Calculated properties

the reaction O2* → 2 O* on Ru(0001) precovered with 5.9 O per nm² (1.02 nm² cell) was studied in RPBE//rev-vdW-DF2 (remark: not checked against measurements), where its ΔE_rxn (species adsorbed separately) equals -2.65 eV.